Calculated properties

According to HSE, the In_Hf-Si_Hf complex in monoclinic HfO2 (space group P21/c) (charge 0, spin 1/2, about C1 symmetry, nucleus: Hf with 7 O at 2.02 to 2.33 Å, 3.54 Å from the atom with the most spin) (remark: a lower, rearranged state exists; the isotropic part lacks core polarization) has a smallest-magnitude principal value of the ¹⁷⁷Hf hyperfine tensor of -8.10 MHz, a hafnium-177 hyperfine interaction tensor eigenvalue with the middle absolute value of -9.91 MHz and a largest-magnitude principal value of the ¹⁷⁷Hf hyperfine tensor of -10.5 MHz.